r²SCAN+U predicts that triclinic Li1 Mn1 O12 P3 V1 (space group P-1) has a n(Mn 3d) per atom summed over filled states of 4.8, a band center ε_3d − E_VBM of occupied Mn states of -3.47 eV, a n(V 3d) per atom summed over filled states of 2.8, a band center ε_3d − E_VBM of occupied V states of -4.89 eV, a n(P 3p) per atom summed over filled states of 1.0 and a band center ε_3p − E_VBM of occupied P states of -5.69 eV.
r²SCAN+rVV10 gives triclinic Cl8 Li2 Na1 Pu1 (space group P-1) an average volume per atom of 25.2 Å^3/atom.
r2SCAN gives tetragonal Co1 N1 Sr2 (space group P4/mmm) a Weiss temperature of -818 K.
r2SCAN gives LaYNi (space group P21/m) a width of the hyperbolic region of 0.00 eV and an average interband ε₂ between 800 and 2500 nm of 36.